First-principles data

PBEsol ΔSCF on r²SCAN+rVV10 geometries predicts that a Si atom (in Cl2Si; bonded to 2 Cl, and to 2 O of the surface) of the adsorbed product of the step O-H* + O-SiCl3* → (O)2SiCl2* + HCl (earlier: SiCl4 binds at O-H and loses Cl as HCl) on non-crystalline SiO2 carrying 4.1 OH per nm² of surface (at a coverage of 0.69/nm²) (remark: not checked against measurements; one small patch, and a learned potential made the glass; the surface is metastable, as it has a lower form; the product may have lower forms) has a Si 2p3/2 chemical shift referenced to the silicon atom bonded to 4 Cl in the free SiCl4 molecule of -0.71 eV. transition-state theory on r²SCAN+rVV10 gives the reaction Hf(OtBu)4 → C16H35HfO4* + H* (by C-H scission; Hf(OtBu)4 = tetrakis(tert-butoxo)hafnium) at a full inhibitor layer of butanethiol (bound by BuSH → C4H9* + S* + ½ H2; 2.7 per nm²), less one molecule per cell, on bare W(110) slab (1.48 nm² supercell, gas pressure 10 Pa) (remark: not checked against measurements; assumes that the H is carried off; with estimated vibrations) a common logarithm of the net per-site reaction rate in s⁻¹ at 150 °C, competition from other reactions ignored of -0.3, a common logarithm of the net per-site reaction rate in s⁻¹ at 250 °C, competition from other reactions ignored of -1.7 and a common logarithm of the net per-site reaction rate in s⁻¹ at 350 °C, competition from other reactions ignored of -2.6. rev-vdW-DF2 gives N2H4 on ethylbenzene-modified Mo(110) (1.7 ethylbenzene molecules nm⁻²) (1.75 nm² cell, PhEt: ethylbenzene) (remark: this method missed its lab check on clean surfaces; the search may have missed a lower arrangement of the layer) an E_ad (negative = bound) of -1.29 eV. ωB97M-V//ωB97X-D3(BJ) gives gaseous Ir(SiH3)(CO) (name: carbonyl(silyl)iridium) (remark: not checked against measurements; unsure, as CCSD(T) disagrees) an adiabatic ionization energy (rearranged cation) of 7.35 eV. PBEsol gives FE-phase HfO2 (Pca21) with [Y] = 6.25% of cation sites, compensating [V_O] = 1.56% of O sites and the dopants filling consecutive cation c-planes one by one (no applied stress or strain, modeled with a Hf30Y2O63 cell) a mean static k value at fixed strain of 22.5, an ε_aa(0) at fixed strain, a being the long axis of 20.1, an ε_b at fixed strain (static) of 24.1 and a κ along the polar axis c (static, fixed strain) of 23.3. r²SCAN+rVV10//rev-vdW-DF2 predicts that a C2H4 adsorbate layer on Si-terminated IrSi(011), indexed with b < a < c (simulation cell of 1.57 nm² in the surface plane) (remark: not checked against measurements; at best metastable in rev-vdW-DF2; a forced packing, past saturation) has an adsorption energy per adsorbate averaged over the adlayer, 7.0 per square nanometre, negative if bound of -0.92 eV. r²SCAN with HSE06 band edges predicts that the Sn_Hf defect in monoclinic hafnium oxide [No. 14] (growth conditions chosen to minimise the dopant's formation energy, chemical potentials of 0 eV (Sn) and -5.8 eV (Hf) referenced to the elements) (remark: not checked against measurements) has a formation energy E_f of the defect with charge 0 for a Fermi level at the top of the valence band of 0.54 eV, a formation energy E_f of the defect with charge -1 for a Fermi level at the top of the valence band of 5.14 eV, a formation energy E_f of the defect with charge -2 for a Fermi level at the top of the valence band of 9.35 eV and a defect formation energy at mid-gap of 0.54 eV. optB88-vdW//r²SCAN+rVV10 predicts that the reaction Ru(dmbd)(CO)3 → Ru(CO)3* + dmbd* (Ru(dmbd)(CO)3 = tricarbonyl(2,3-dimethylbutadiene)ruthenium) at a full inhibitor layer of pyridine (bound by pyridine → C5H4N* + ½ H2; 4.5 per nm²) on clean (100)-oriented TiN surface (lateral cell area: 1.78 nm²) (remark: not checked against measurements; from a constrained structure, not a true saddle) has a ΔE_TS (vs. separated reactants) of 5.37 eV and a change in transition-state energy due to the inhibitor (inhibited − uninhibited, most favorable site on each) of 6.29 eV. rev-vdW-DF2 gives SiH2 adsorbed on δ-Ni2Si(100) (b < a < c setting) with Ni termination (remark: this method missed its lab check) a formation energy relative to SiH4(g) and H2(g) of -1.23 eV. HSE06 predicts that a-InGaZnO (In:Ga:Zn = 4:1:1) with one O atom replaced by N (mean of the values at the individual sites) (remark: a learned potential made the glass; not checked against measurements, and a related check on crystals missed; the RPA puts such levels lower in energy) has an E_CBM - E(−/+) of 0.48 eV. LDA on r²SCAN+rVV10 geometries predicts that a free-standing (110) slab of monoclinic (P21/c) Hf0.5Zr0.5O2 with 12 cation layers (alternately stacked hafnium and zirconium planes, uncoated) (remark: not checked against measurements) has a surface energy γ (mean of both faces) of 1.64 J m⁻², a relative energy ΔE referenced to monoclinic P21/c bulk of 326.6 meV per cation, a bulk energy of the parent phase with respect to monoclinic P21/c bulk of 0.3 meV per cation and an absolute vacuum-level difference between the two surfaces of 0.08 eV. RPBE//r²SCAN+rVV10 predicts that the reaction Al* + 3 HCl(g) + 2 pyridine(g) → Al vacancy holding 3 H + AlCl3(py)2(g) (py = pyridine) at a top Al atom (originally bonded to 3 O) on bare amorphous Al2O3 (1.11 nm² cell) (remark: not checked against measurements; one patch of a glass that a learned potential made) has a total reaction energy per atom removed of -3.32 eV. HSE06 (partly with r²SCAN force constants) + T-matrix predicts that Mg on Be's site in wurtzite BeO [P63mc] (charge -2) (remark: not checked against measurements; the defect's scattering is probably a little low; a weak resonance can come from the cell's size) has a frequency of resonant phonon scattering of 3.5 THz. r²SCAN on HSE06 geometries gives Al on Si's site next to interstitial Fe in diamond cubic Si [Fd-3m] (charge +1, spin 2, about Cs symmetry, nucleus: Si with 3 Si at 2.35 to 2.40 Å, 1 Al at 2.51 Å and 1 Fe at 2.61 Å, 2.61 Å from the atom with the most spin, mean of 2 alike) (remark: the isotropic part lacks core polarization) an isotropic hyperfine constant a(²⁹Si) of -10.7 MHz and a silicon-29 dipolar hyperfine coupling constant (A∥ − A_iso)/2 of -3.41 MHz. TASK gives interstitial H near the interface of monoclinic HfO2(001) on amorphous SiO2 (6.3 Å into the amorphous SiO2 from interface 1, bonded to 1 O at charge +1, bonded to 1 Si at charge -1) (remark: one site in one model; its depth differs with its charge; the same calculation in HSE06 missed its lab check) a (+1/-1) charge transition level above the VBM of monoclinic HfO2 of 3.20 eV. harmonic transition-state theory on r²SCAN+rVV10//rev-vdW-DF2 predicts that the reaction Ir(hfac)(CO)2* → Ir(hfac)(CO)* + CO* on Ir(111) (hfac: hexafluoroacetylacetonate) (remark: the same calculation in rev-vdW-DF2 missed its lab check on barriers) has a log10 k_fwd (s⁻¹) at 200 °C of 10.1, a log10 k_fwd (s⁻¹) at 300 °C of 10.6, a log10 k_fwd (s⁻¹) at 400 °C of 11.0, a log₁₀(k_−1/s⁻¹), reverse step, per site with θ = 1 for each reacting adsorbate, T = 300 °C of 8.0 and a log10 of the reactive sticking coefficient at 300 °C of 0.0. r2SCAN predicts that HfN [Fm-3m] (in shear on (001) along [110], other stresses relaxed) has a ΔV/V_0 at shear strain γ = 1.4% of 0.0 %, a ΔV/V_0 at shear strain γ = 3.5% of 0.0 %, a ΔV/V_0 at shear strain γ = 7% of 0.0 %, a ΔV/V_0 at shear strain γ = 10.5% of 0.1 %, a ΔV/V_0 at shear strain γ = 14% of 0.2 % and a ΔV/V_0 at shear strain γ = 17.5% of 0.3 %. r²SCAN+rVV10 predicts that Al0.75Sc0.25N:Ga (16.7 cat%), layered hexagonal structure with the layers fixed flat (epitaxially strained to the (0001) plane of the wurtzite phase at -1% biaxial strain, single Al28Sc12Ga8N48 SQS) has an effective CN of N of 3.2 and a d_mean(N), bond length of 1.853 Å. r2SCAN predicts that an O atom (bonded to 2 In, 1 Ga and 1 Zn; 3.81 Å from the defect) at an O vacancy holding one H (charge +1; as H on metal; the missing O was bonded to 1 In, 1 Ga and 2 Zn; nearest metals Ga at 1.8 Å, Zn at 2.0 Å, Zn at 2.4 Å, In at 2.6 Å and Zn at 3.5 Å) in amorphous indium gallium zinc oxide with an atomic ratio of In:Ga:Zn = 2:1:3 (remark: such values missed their lab check; a learned potential made the glass) has a ¹⁷O NMR quadrupolar coupling parameter C_Q of -1.58 MHz and an EFG asymmetry parameter η of 0.79. r²SCAN with a full core hole gives an O atom (neighbours Ga at 1.88 Å (which has 5 O), Ga at 1.92 Å (5 O), Ga at 1.96 Å (5 O)) in Ga2O3 in the amorphous phase (sample 4, generated by quenching, no defect introduced, smeared by 1 eV, energy axis anchored to the peak position measured for ZnO) (remark: not checked against measurements; a learned potential made the glass) an O K-edge σ_abs at peak 1 of 2 of 1.18 Mb and an O K-edge absorption cross section at the 2nd of 2 peaks of 0.82 Mb. LAK on r²SCAN geometries predicts that a Ga atom (neighbours O at 1.81, 1.82, 1.83 and 1.93 Å; nearest metal Ga at 3.05 Å; 2.53 Å from the defect) at interstitial H (charge +1; as a hydroxyl; nearest metals Ga at 2.5 Å, In at 2.7 Å, Ga at 2.9 Å, Ga at 3.2 Å and In at 3.2 Å) in amorphous In-Ga oxide (In:Ga = 3:1) (remark: such values missed their lab check; a learned potential made the glass; the sign means little, as η is near 1) has a C_Q(⁷¹Ga) of -14.3 MHz and an EFG asymmetry parameter η of 0.97. r²SCAN on r²SCAN+rVV10 geometries gives a polar o-phase (Pca21) HfO2 (001) film with 6 layers of metal ions and vacuum on both sides (polar axis c, 1×2 cell, with 2 × (OH⁻ added on the positive face and H⁺ added on the negative face), doped with 1 Ce for Hf per 52 Å² cell, dopants in the middle layers) (remark: not checked against measurements; includes a lasting rearrangement of the host) a solution energy (taking up fluorite CeO2 and giving off monoclinic HfO2) of 0.498 eV per Ce. r2SCAN predicts that an O atom (bonded to 4 In at 2.08 to 2.31 Å) (the lower in coupling of 2 such) in amorphous indium gallium zinc oxide with an atomic ratio of In:Ga:Zn = 5:1:3 (defect-free, melt-quenched sample 3) (remark: such values missed their lab check; a learned potential made the glass; the sign means little, as η is near 1) has a ¹⁷O NMR quadrupolar coupling parameter C_Q of 2.50 MHz and an EFG asymmetry parameter η of 0.99. ωB97M-V/C-PCM//B3LYP-D4 gives the aqueous cleavage of the Si-H bond of Si(NH2)3-H (a cluster model of hydrogen-rich nitride or polysilazane) by water (3 additional explicit water molecules, pure water, associative mechanism) (remark: this method missed its lab check) a free energy of the pre-reaction complex with respect to the isolated reactants at 25 °C of 22.4 kJ/mol, a free energy of TS1 (Si–O formation with H transfer) relative to the isolated reactants at 25 °C of 75.9 kJ/mol, a G(first intermediate, adduct) − G(separated reactants) at 25 °C of -2.8 kJ/mol, a Gibbs free energy of TS2 (Si–O bond formation and 2 H transfers) relative to the separated reactants at 25 °C of 67.8 kJ/mol, a G(INT2, adduct) − G(separated reactants) at 25 °C of -8.5 kJ/mol and a Gibbs free energy of TS3 (Si-H bond cleavage) relative to the separated reactants at 25 °C of 58.9 kJ/mol.